tetragonal Ir8Cu (#139); GFN1-xTB (tight binding); volume 15.3 Å3/atom
orthorhombic ZrFeOs2B2 (#65), spins parallel; r2SCAN (remark: doubtful); volume 12.3 Å3/atom